{"compound": "tetragonal InMg2Sn2", "space_group": "P4/mbm", "method": "DFT (r2SCAN)", "indium 5s density of states at the Fermi energy per eV per indium atom": 0.11, "indium 5p density of states at the Fermi energy per eV per indium atom": 0.22, "tin 5s density of states at the Fermi energy per eV per tin atom": 0.050, "tin 5p density of states at the Fermi energy per eV per tin atom": 0.47}
{"compound": "orthorhombic InTe6Y3", "space_group": "Cmc2_1", "method": "r²SCAN+rVV10", "m*h,a [m_0]": 0.19, "hole effective mass along the c axis [m_0]": 0.87, "hole effective mass along b [m_0]": 17}